At the r2SCAN level, orthorhombic Mg4Cd3O7 in Imm2 shows a lattice parameter a of 3.341 Å, a cell length b of 23.58 Å, a c-axis lattice parameter of 4.831 Å, a density ρ of 4.767 g/cc, a mean nearest-neighbour distance of 2.019 Å and a minimum first-shell distance around Cd of 2.194 Å.

At the r2SCAN level, orthorhombic VCoO4 in Cmmm shows a DOS within ~0.2 eV of E_F of 0.385 states/eV per atom.

At the PBE level, cubic Ru2NbTi in Fm-3m shows an avg. Fermi velocity v_F of 3.283 10⁵ m/s, a Voigt–Reuss–Hill shear modulus of 66.21 GPa, a VRH-averaged elastic modulus E of 180.9 GPa, a C11 of 292.6 GPa, a C12 of 191.3 GPa and a C44 of 79.22 GPa.

According to PBE, W3MoGe2Si6 in C2/m (-1% biaxial strain in the (100) plane) has an average volume per atom of 13.9 Å3/atom.

According to r2SCAN, monoclinic Fe2SSe in P2_1/m has a calculated electronic band gap of 0.00 eV.

According to PBE, orthorhombic TiWO4 in Cmmm (-4.5% biaxial strain in the (100) plane) has an average volume per atom of 10.3 Å3/atom.

At the GW (G0W0 from PBE) level, Li3As in Fm-3m shows a calculated lowest direct bandgap of 3.422 eV.

According to PBE+D3(BJ), Nb2SSe3 in P-6m2 (+1.5% biaxial strain in the (0001) plane) has an ε_zz (z normal to the (0001) plane) of -0.707 %.

According to PBEsol, trigonal Al4PAsSb2 in P3m1 (on the lattice of Ga4PAsSb2) has a calculated lowest direct bandgap of 0.297 eV.

According to PET-OMAD-S (machine-learned potential), tetragonal Li2PbNBi in P4mm (remark: without LO-TO splitting) has a top zone-centre optical mode of 571 cm⁻¹.

At the LDA level, CsCl-type AlSc (+2.4% biaxial strain in the (001) plane, other dimensions held) shows a DOS within ~0.2 eV of E_F of 0.427 states/eV per atom, an avg. Fermi velocity v_F of 4.344 10⁵ m/s, an energy difference ΔE with respect to the unstrained lattice of 10.93 meV atom⁻¹ and a direction-averaged in-plane stress σ_ip (positive for tension) of 3.892 GPa.

At the HSE06 level, brunogeierite (GeFe2O4) (at 3 GPa) shows a net spin moment of 1.14 μB per atom.